{"formula": "SrCa2F6", "sg": "Immm", "case": "(110) surface, slab thickness = 6.5 Å", "xc": "DFT (PBE)", "surface energy per unit area [J/m²]": 0.34}